Calculated properties

With r²SCAN, we obtain for Sc₆Mn₂Sn (Immm, #71) (remark: metallic, and in good metals electrons carry most of the heat) a B/G ratio of 1.81, a longitudinal sound velocity vL of 5.07 km/s, a sound velocity vT (shear mode) of 2.86 km/s, an average sound velocity of 3.18 km/s, a Debye temperature (ΘD) of 339 K and a κ_min of 0.77 W/m·K.